{"compound": "NiO2", "system": "sheet", "method": "TASK", "conduction band minimum below the vacuum level [eV]": 6.88}